Calculated properties

With optB88-vdW//rev-vdW-DF2, we obtain for the reaction Mo(CH2CHCH2)Cp(CO)2* + O* → Mo(CH2CHCH2)Cp(CO)* + CO2* on Mo(110) (remark: the same calculation in rev-vdW-DF2 missed its lab check) an activation energy relative to the separately adsorbed reactants of 1.88 eV.
With RPBE//rev-vdW-DF2, we obtain for the conversion of surface-bound RuCl4 and AlH3 into surface-bound AlH3Cl and RuCl3 on Ru(0001) (remark: the saddle is only one stage's, and another may be higher; DFT didn't follow the whole path) an activation energy relative to the separately adsorbed reactants of 0.53 eV.
Calculations on the reaction Rh(acac)(CO)2* + O* → Rh(CO)2* + CH3C(O)2CHC(CH3)O* on Rh(211) (acac: acetylacetonate) with RPBE//rev-vdW-DF2 yield an activation energy relative to the separately adsorbed reactants of 2.12 eV.
With RPBE//rev-vdW-DF2, we obtain for the reaction Ti(N(CH3)2)2(CH3)Cl* + H* → Ti(N(CH3)2)2Cl* + CH4* on Al-terminated Al3Ti(110) an activation energy relative to the separately adsorbed reactants of 0.58 eV.
With r²SCAN+rVV10//rev-vdW-DF2, we obtain for the reaction MoO2Cl2* + Si* → MoO2Cl* + SiCl* on Mo/Si-terminated tetragonal MoSi2(110) (remark: the same calculation in rev-vdW-DF2 missed its lab check) an activation energy relative to the separately adsorbed reactants of 1.09 eV.
Calculations on Ti(N(CH$_{3}$)$_{2}$)2Cl$_{2}$* + AlH(CH$_{3}$)$_{2}$* → Ti(N(CH$_{3}$)$_{2}$)2Cl* + AlH(CH$_{3}$)$_{2}$Cl* on the Al-terminated γ-TiAl(110) surface with RPBE//rev-vdW-DF2 (remark: the saddle is only one stage's, and another may be higher; DFT didn't follow the whole path) yield an activation energy relative to the separately adsorbed reactants of 0.74 eV.
With r²SCAN+rVV10//rev-vdW-DF2, we obtain for the reaction AlH3I* + Cu* → AlH2I* + CuH* on Cu(111) (remark: the same calculation in rev-vdW-DF2 missed its lab check; a bond is so stretched that an adsorbate may be little more than its pieces) an activation energy relative to the separately adsorbed reactants of 0.18 eV.
Calculations on the surface step CH$_{3}$C(O)CHC(CH$_{2}$)O* + O* → CH$_{2}$C(O)CHC(CH$_{2}$)O* + OH* on the (0001) face of cobalt with r²SCAN+rVV10//rev-vdW-DF2 (remark: the same calculation in rev-vdW-DF2 missed its lab check; the barrier may be too low, as DFT didn't follow the whole path) yield an activation energy relative to the separately adsorbed reactants of 0.99 eV.